DFT results

formula & space group & case & theory & result \\
\hline
MgScHf & P4/nmm & (100) surface, 11.1 Å film & r2SCAN+SOC & work function φ 3.24 eV \\
ZnCd5Se3Te3 & Pm & - & GGA-PBEsol & average distance d$_{avg}$ from Te to the 4 nearest atoms 2.761 Å \\
tetragonal YPtZnAl$_{2}$ & I4mm & - & PET-MAD-S 1.6 (machine-learned potential) & E$_{form}$ -0.85 eV atom⁻¹ \\
orthorhombic VMoB$_{2}$ & Pmc2$_{1}$ & - & GGA-PBEsol & theoretical band gap E$_{g}$ 0.00 eV \\
trigonal AuCu$_{2}$Sn$_{3}$ & P$\bar{3}$m1 & substitutional Al impurity at the Sn site (site 2 of 3), 1-in-18 replacement & SG4 & average DOS within approximately ±0.4 eV of the Fermi level 0.333 states/eV per atom \\
rhombohedral Ge$_{4}$Sb$_{2}$Te$_{7}$ & R$\bar{3}$m & substitutional Bi impurity at the Te site (site 4 of 4), 1-in-28 replacement & LDA & ΔE$_{sub}$ 0.80 eV \\
hexagonal Ca$_{2}$Mg$_{3}$Ir & P6$_{3}$/mmc & (10$\bar{1}$0) face, 15.3 Å thick & r²SCAN & surface energy per unit area 0.72 J m⁻² \\
trigonal Nb$_{3}$WSi$_{2}$C$_{6}$ & P3m1 & substitutional Al impurity at the Si site (site 1 of 2), 1-in-6 replacement & GGA-PBEsol & ΔE$_{sub}$ -0.19 eV \\
tetragonal Zr$_{2}$AuGe$_{2}$ & P4/mbm & (100) face, 10.2 Å thick & GGA-PBEsol & average DOS within approximately ±0.2 eV of the Fermi level 0.695 states/eV per atom \\
FePtPdCu & I-4m2 & Ni substituting for Pt, 1 in 8 & r²SCAN & average DOS within approximately ±0.4 eV of the Fermi level 0.409 states/eV per atom; spin polarization near the Fermi level -40.52 %; total magnetic moment per cell 32.17 μB; maximum site-projected spin moment 3.454 μB \\
monoclinic Al$_{2}$S$_{2}$Se & C2/m & - & MGGAC & theoretical lowest direct bandgap 3.420 eV \\
monoclinic Ca$_{3}$Mg$_{2}$Ag & C2/m & neutral Mg-on-Ca antisite (next to 3 Ag, 6 Ca and 5 Mg), cell size N$_{atoms}$ = 36 & r²SCAN & average nearest-neighbor outward relaxation at the defect site -0.097 Å; maximum change in position of a host atom 0.306 Å \\
monoclinic Hf$_{4}$Zr$_{2}$CN$_{5}$ & C2/m & neutral vacant N site (site 3 of 3), cell size N$_{atoms}$ = 36 & GGA-PBEsol & average DOS within approximately ±0.4 eV of the Fermi level 0.292 states/eV per atom \\
tetragonal BaAl$_{2}$S$_{4}$ & I422 & (100) face, 3.8 Å thick & r²SCAN & surface energy per unit area 0.29 J m⁻² \\
trigonal Hf$_{3}$Co$_{2}$Ga$_{4}$ & P3 & neutral vacant Co site (next to 6 Ga and 3 Hf), cell size N$_{atoms}$ = 27 & BEEF-vdW & average DOS within approximately ±0.4 eV of the Fermi level 0.492 states/eV per atom \\
BeCd2ZnTe4 & Cm & - & GGA-PBEsol & volume 29.4 Å3/atom \\